Calculated properties

Pt2Ag3Au3 (Fmmm) | HSE12 (remark: doubtful: the cell and its end members may not have kept one structure) | E_mix (ref. PtAg3 and PtAu3, both Pm-3m) -36.11 meV/atom